Simulation summary

Formula; Space group; System; Theory; Remark; Surface energy [J/m^2]
cubic TiRuFeAl; F-43m; (110) facet, d_slab = 4.2 Å; PBEsol; -; 2.50
orthorhombic ordered AlAs₀.₅Sb₀.₅; Amm2; (010) facet, d_slab = 8.1 Å; r2SCAN; doubtful: it includes the strain energy of another functional's geometry; 0.42
KCrOsO6; P312; (11-20) surface, 5.1 Å film; MACE-MPA-0 (machine-learned potential); not the ground state; 0.35
monoclinic YC; C2/m; (010) facet, d_slab = 3.5 Å; r2SCAN; -; 1.34
orthorhombic TaWMo₄; Cmmm; (100) facet, d_slab = 8.9 Å; PBEsol; -; 3.17
hexagonal YbCdSn; P-62m; (10-10) facet, d_slab = 12.9 Å; HSE06; doubtful: it includes the strain energy of another functional's geometry; 0.93
trigonal ordered Hf₀.₅Zr₀.₂₅Ti₀.₂₅N; P3m1; (11-20) facet, d_slab = 4.6 Å; PBEsol; -; 2.79
La2SnO5; Pbam; (100) surface, 9.8 Å film; PBEsol; -; 0.79